First-principles data

Crystal, System, Theory, Remark, Result
surface reaction Al(CH3)2F_ads → Al(CH3)F_ads + CH3_ads over Mo(321), -, rev-vdW-DF2, this method missed its lab check, activation barrier from the adsorbed reactant 0.07 eV; energy of the transition state relative to the gas-phase reactant -2.32 eV
Al(CH3CH(CH2)CH3)Cl(ad) dissociation to AlCl(ad) + CH3CH(CH2)CH3(ad) over RuAl(100) with Al termination, -, RPBE//rev-vdW-DF2, -, activation barrier from the adsorbed reactant 0.91 eV
COOH* → CO2* + H* on the Si-terminated tetragonal WSi2(112) surface, -, RPBE//rev-vdW-DF2, -, activation barrier from the adsorbed reactant 0.15 eV
formation of cyclo[CH(SiCl2)CHCHCHCH]* and Cl* from cyclo[CH(SiCl3)CHCHCHCH]* on the Si termination of tetragonal MoSi2(112), -, rev-vdW-DF2, this method missed its lab check, activation barrier from the adsorbed reactant 1.63 eV; energy of the transition state relative to the gas-phase reactant -0.28 eV
dissociation of adsorbed SiCl3 into SiCl2* and Cl* on Si-terminated Mo5Si3(110), -, optB88-vdW//rev-vdW-DF2, the same calculation in rev-vdW-DF2 missed its lab check, activation barrier from the adsorbed reactant 0.32 eV
the reaction SiF3I* → SiF2I* + F* on Si-terminated NiSi2(111), -, optB88-vdW//rev-vdW-DF2, "the same calculation in rev-vdW-DF2 missed its lab check; the path may rise further; only an estimate, as no saddle converged", activation barrier from the adsorbed reactant 0.44 eV; energy of the transition state relative to the gas-phase reactant 0.01 eV
TaNI2* decomposition to TaI2* + N* on the N termination of ε-TaN(10-11), -, RPBE//rev-vdW-DF2, -, activation barrier from the adsorbed reactant 1.68 eV
H scission step BHOC(CH3)(CHC(CH3)(O))* → BOC(CH3)(CHC(CH3)(O))* + H* on the (10-15) facet of Ru, -, r²SCAN+rVV10//rev-vdW-DF2, the same calculation in rev-vdW-DF2 missed its lab check, activation barrier from the adsorbed reactant 0.01 eV
decomposition of chemisorbed or physisorbed AlF2 to surface-bound AlF and F on Al/Co-terminated CoAl(110), -, r²SCAN+rVV10//rev-vdW-DF2, the same calculation in rev-vdW-DF2 missed its lab check; the slab's lower magnetic state isn't used, activation barrier from the adsorbed reactant 0.59 eV
reaction Mo((CH3)3CN)(N(CH3)2)* → Mo((CH3)3CN)* + N(CH3)2* on Mo/N-terminated β-Mo2N(001), -, rev-vdW-DF2, this method missed its lab check; the program warned about an electronic state, activation barrier from the adsorbed reactant 1.32 eV
decomposition of chemisorbed or physisorbed CH3N to surface-bound CH3 and N on Si/Ti-terminated Ti5Si3(0001), -, optB88-vdW//rev-vdW-DF2, the same calculation in rev-vdW-DF2 missed its lab check; the program warned about an electronic state; its magnetic state may differ from rev-vdW-DF2's, activation barrier from the adsorbed reactant 1.36 eV
elementary step C2H4_ad → 2 CH2_ad on Al-terminated Al3Ti(110), -, r²SCAN+rVV10//rev-vdW-DF2, the same calculation in rev-vdW-DF2 missed its lab check, activation barrier from the adsorbed reactant 1.25 eV; energy of the transition state relative to the gas-phase reactant 0.73 eV
dissociation of adsorbed Al(CH3)ClI into Al(CH3)Cl* and I* on Al-terminated Al3Ta(110), -, optB88-vdW//rev-vdW-DF2, the same calculation in rev-vdW-DF2 missed its lab check, activation barrier from the adsorbed reactant 0.33 eV; energy of the transition state relative to the gas-phase reactant -1.76 eV
the reaction Ti(CH3CH(CH3)OH)(CH3CH(CH3)O)3(NH2)* → Ti(CH3CH(CH3)O)3(NH2)* + CH3CH(CH3)OH* on N/Ti-terminated TiN(100), -, RPBE//rev-vdW-DF2, -, activation barrier from the adsorbed reactant 0.50 eV
the reaction CH3OH* → CH2OH* + H* on Rh(111) precovered with 6.0 Cl per nm², 1.01 nm² cell, r²SCAN+rVV10//rev-vdW-DF2, the same calculation in rev-vdW-DF2 missed its lab check on clean surfaces' barriers; the slab's lower magnetic state isn't used, "activation barrier from the adsorbed reactant 0.83 eV; reverse activation barrier from the separately adsorbed products 0.69 eV; energy of the transition state less that on the clean surface, both relative to the gas 0.06 eV"
Al(CH3)Cl2* → Al(CH3)Cl* + Cl* on the Al-terminated θ-CuAl2(001) surface, -, rev-vdW-DF2, this method missed its lab check, activation barrier from the adsorbed reactant 0.30 eV; energy of the transition state relative to the gas-phase reactant -1.34 eV